[CHGNet 0.3.0 (machine-learned potential)] V4W5 [No. 12], (010) surface plane, 6.5-Å-thick slab: surface energy = 2.3 J m⁻²
[DFT-PBEsol] Y2ScInN4 [Pmm2], (110) surface, 8.4 Å film: valence band maximum below the vacuum level = 3.4 eV
[DFT-r2SCAN] GdAgGe [P-62m]: calculated band gap = 0.0 eV
[r²SCAN+D4] ordered Hg0.5Zn0.5O [No. 166]: calculated band gap = 1.1 eV